DFT results

Calculations on S/Al(110) with 6.7 S atoms nm⁻² adsorbed on the originally clean surface (0.90 nm² cell) with r2SCAN+rVV10 (remark: a rebuilt layer, which a real surface needn't reach; from a provisional projection) yield an initial-state average ICOHP of the back bonds to Al left unbroken, for surface Al that gains 1 added S neighbours of -2.03 eV and an avg. ICOHP (Al–Al back bonds, intact), after modification, surface Al bound to 1 added S of -1.81 eV.